First-principles data

Q: What does r2SCAN, with HSE06's ε∞ give for the sodium copper titanium oxide Na₂CuTiO₄ [P1̄, #2]?
A: The εs is 22.6.

Q: What does DFT-HSE06 give for Ca2 Ge1 S4 Sr1 [Cm, #8]?
A: The calculated minimum vertical gap between the valence and conduction bands is 1.73 eV.

Task: estimate the Boltzmann equation in r2SCAN result for In2 Mg1 N22 P12 [Pm, #6] (temperature: 300).
Answer: r2SCAN average phonon linewidth-to-frequency ratio at room temperature 0.6 % and proportion of κL due to wave-like phonon tunnelling at room temperature (Boltzmann equation, r2SCAN) 1.52 %

Task: estimate the DFT-r2SCAN result for the yttrium molybdenum oxide Y₂Mo₄O₁₅ [P2₁/c, #14].
Answer: density 3.98 g/cm3, energy relative to the most stable decomposition products -3 meV atom⁻¹ and cohesion energy 6.10 eV atom⁻¹

Q: What does r2SCAN+rVV10 give for Ge2 Te3 [P1, #1]?
A: The V/N is 35.2 Å3/atom.

Q: What does DFT-r2SCAN give for As3 Hf2 K1 Te6 Zr4 [Amm2, #38]?
A: The V/N is 30.8 Å3/atom.

Q: What does DFT-r2SCAN give for intermetallic PdPb [Pnma, #62]?
A: The density is 12.23 g/cm3, the energy relative to the most stable decomposition products is -16 meV atom⁻¹, the cohesion energy is 3.75 eV atom⁻¹ and the density of states at the Fermi level is 0.35 per eV per atom.

Task: estimate the DFT-PBEsol result for the calcium magnesium nickel hydride CaMgNi₂H₆ [Fm3̄m, #225].
Answer: resistivity of a square wire of width 8 nm at room temperature 10.8 μΩ·cm

Task: estimate the DFT-HSE06 result for the zirconium tantalum oxide Zr₂Ta₂O₉ [Pm, #6].
Answer: calculated minimum vertical gap between the valence and conduction bands 4.64 eV and density 6.28 g/cm3

Q: What does DFT-r2SCAN give for the Cl2 Cu2 S2 Si1 Zn2 (1 0 0) surface [I4̄m2, #119]?
A: The surface formation energy is 0.18 J/m2.

Q: What does r2SCAN+rVV10 give for ordered K₀.₅Na₀.₅MgF₃ [Fm3̄m, #225]?
A: The density is 3.10 g/cm3, the energy relative to the most stable decomposition products is 31 meV atom⁻¹ and the cohesion energy is 4.66 eV atom⁻¹.

Q: What does r2SCAN+U give for Co2 Ga2 Ge1 O8 [C2/m, #12]?
A: The density is 5.75 g/cm3 and the energy relative to the most stable decomposition products is 42 meV atom⁻¹.

Task: estimate the DFT-r2SCAN result for Ba4 Ge2 Li1 N5 O1 [P1̄, #2].
Answer: enthalpy of formation -0.98 eV atom⁻¹

Q: What does DFT-HSE06 give for BeP2N4 [I-42d] (temperature: 300)?
A: The HSE06 κph(300 K) along the crystallographic c axis from the Peierls–Boltzmann equation is 162.91 W/(m K).

Q: What does DFT-r2SCAN give for the tin arsenide SnAs₂ [Pnnm, #58]?
A: The V/N is 25.0 Å3/atom.

Task: estimate the DFT-r2SCAN result for the strontium platinum antimonide Sr₄PtSb₂ [I4̄2d, #122].
Answer: total magnetic moment per atom 0.00 Bohr magnetons per atom